Calculated properties

With HSE03, we obtain for TiCu2Al (space group Fm-3m) (+2.4% biaxial strain in the (111) plane) a theoretical VBM–CBM gap of 0.0 eV.